First-principles data

Within LDA, La₂In intermetallic in No. 194 is found to have a calculated band gap of 0.00 eV.
Within LDA, sodium bromide (NaBr) in No. 225 (in the AgBr lattice) is found to have a calculated band gap of 4.45 eV. In the lab, unstrained NaBr (NaCl structure, Fm-3m) shows a band gap of 7.5 eV (approximate value).
Within GGA-PBEsol, Cu₄In₃Sn intermetallic in No. 25 (uniaxially strained by +1% along [100]) is found to have a calculated band gap of 0.00 eV.
Within GW (G0W0 from PBE), ordered AlP₀.₅As₀.₅ in No. 160 (under biaxial strain of +3.6% in the (0001) plane) is found to have a calculated band gap of 1.91 eV.
ordered In₀.₂₅Ga₀.₂₅Al₀.₅N in No. 121 (strained +4.5% in shear between [100] and [001]) was studied in GGA-PBE, where its calculated band gap equals 1.72 eV.
MgScSe2I in I-4m2 (at 3 GPa) was studied in HSE03, where its calculated band gap equals 2.48 eV.
MgZrRuAl intermetallic in No. 216 (in the MgZrRuGa lattice) was studied in GGA-PBE, where its calculated band gap equals 0.00 eV.
α-Li₃Sb was studied in GLLB-SC, where its calculated band gap equals 1.38 eV. As measured, Li3Sb (P63/mmc) has a band gap of 1.0 eV (hexagonal, n-type).